DFT results

monoclinic HfO2 in P21/c, Mg on Hf's site next to Ta on Hf's site, charge -2, spin 1/2, about C1 symmetry, nucleus: Mg with 6 O at 2.04 to 2.26 Å, part of the defect, 3.15 Å from the atom with the most spin; DD-PBE0 on HSE06 geometries (remark: the isotropic part lacks core polarization); ²⁵Mg isotropic hyperfine coupling constant -1.22 MHz; b(²⁵Mg) = (A∥ − a)/2 -0.14 MHz
W diffusion along the Σ11 (113)[1-10] symmetric tilt grain boundary in bcc Mo; PBEsol (remark: the same calculation in r2SCAN missed its lab check); relative energy of substitutional W, referenced to the most stable W state there 0.00 eV; ΔE of the W interstitial or interstitialcy vs. the most stable W configuration there 1.19 eV
Si(111):OH (1 ML OH on the top Si atoms) after substitution of 5.2 OH nm⁻² by F, surface area of 1.15 nm² per cell; r2SCAN+rVV10 (remark: this method missed its lab check on level shifts); vacuum-level shift ΔE$_{vac}$ from the unmodified surface, with the slab-interior potential as reference 1.34 eV
the reaction SiF3I* → SiF3* + I* on Si-terminated Mo5Si3(110); optB88-vdW//rev-vdW-DF2 (remark: the same calculation in rev-vdW-DF2 missed its lab check); activation energy from the adsorbed reactant 0.15 eV; apparent activation energy relative to the gas-phase reactant -0.26 eV
a-In-Ga-O (cation ratio In:Ga = 1:5), O atom (bonded to 1 In and 2 Ga at 1.83 to 2.10 Å), quenched structure 3, no defects; r2SCAN with semicore states (remark: such values missed their lab check; a learned potential made the glass); ¹⁷O quadrupolar coupling constant C_Q 5.57 MHz
a single Co adatom on Cu(111) with Pd in a quarter of its top layer; PBEsol (remark: not checked against measurements; the added element's arrangement is assumed); activation energy for adatom hopping along the easiest direction 0.151 eV
aqueous complexation reaction Mn(H$_{3}$SiO$_{4}$)(H$_{2}$O)$_{5}$⁺ + H$_{3}$SiO$_{4}$⁻ = Mn(H$_{3}$SiO$_{4}$)$_{2}$(H$_{2}$O)$_{4}$⁰ + H$_{2}$O, ligand, in any protonation state: silicate; ωB97M-V/C-PCM//B3LYP-D4 with no outer waters (remark: the same calculation in ωB97M-V/SMD missed its lab check); log10 K$_{assoc}$ at T = 25 °C 12.4
neutral Si–N hydrolysis of SiF$_{3}$-N(SiH$_{3}$)$_{2}$ (Si3N4 cluster model) in water, no additional explicit H2O molecules, 1 mol/L etchant, associative route; ωB97M-V/SMD//B3LYP-D4 (remark: this method missed its lab check); G$_{rel}$ of the reactant complex (RC) at 25 °C, with the infinitely separated reactants set to zero 17.7 kJ/mol; free energy of the Si–O bond-forming transition state TS1 relative to the isolated reactants at 25 °C 23.7 kJ/mol; ΔG of the first intermediate (adduct) vs. separated reactants at 25 °C 22.9 kJ/mol; Gibbs free energy change from the isolated reactants to the second transition state (hydrogen transfer) at 25 °C 113.9 kJ/mol; relative Gibbs energy of the adduct INT2 (25 °C, separated reactants as zero) 1.5 kJ/mol; ΔG(TS3, Si–N cleavage) vs. separated reactants at 25 °C 6.8 kJ/mol
gas-phase insertion pathway from GeH$_{4}$ + SiF$_{2}$ to GeH$_{3}$SiHF$_{2}$; ωB97X-D3(BJ); Δ‡S at 298 K and 1 bar (singlet PES, referenced to separated reactants) -134.8 J/(mol K); zero-point energy correction to the activation enthalpy from separated reactants (singlet pathway) 3.1 kJ/mol
SiO$_{2}$ on (11$\bar{2}$0) 4H-SiC, O atom (bonded to 3 Si at 1.82 to 1.84 Å; 0.3 Å from the defect's centre; 2.5 Å into the 4H-SiC from the interface) at a C vacancy (charge +1; spin moment 1 μB; 2.2 Å into the 4H-SiC from the interface) in a stack; PBEsol ΔSCF on HSE06 geometries (remark: atoms' shifts narrowly missed their lab check; one small model of the interface; atoms move off their sites; includes this model's interface dipole); initial-state term of the O 1s XPS chemical shift, measured from the mean peak position within the amorphous SiO$_{2}$ layer of the model without the defect 2.77 eV; O 1s binding energy shift arising from final-state effects, relative to the average line inside the amorphous SiO$_{2}$ in the absence of the defect -1.70 eV
pristine Al(111), ordered monolayer of the thiol C10H5F17S (R-SH → RS* + ½ H2, R = 1H,1H,2H,2H-perfluorodecyl), coverage 2.9 molecules nm⁻², 1 per surface cell; rev-vdW-DF2 (remark: not checked against measurements; a thicker slab binds a little more weakly); monolayer formation energy per molecule from the uncoated substrate and the vapor (negative values favorable) -1.76 eV; reaction energy per unit area relative to the uncoated surface and gas-phase molecules (negative = favorable) -5.1 eV/nm²
Os$_{2}$Al$_{3}$ intermetallic in I4/mmm; PBEsol + non-self-consistent spin-orbit coupling on rescaled r2SCAN geometries (remark: not checked against measurements); bulk Sharvin conductance per unit area in the [010] direction at 300 K 0.565 ×10¹⁵ S/m²